Simulation summary

Ta2AlC [P63/mmc, hexagonal], interstitial Li (Li_i) diffusion / r2SCAN meta-GGA / magnetic moment of Li (in the lowest state) 0 μB / relaxation volume (in the lowest state) 7.0 Å³ / shortest Li-Al distance (in the lowest state) 2.18 Å / shortest Li-Ta distance (in the lowest state) 2.81 Å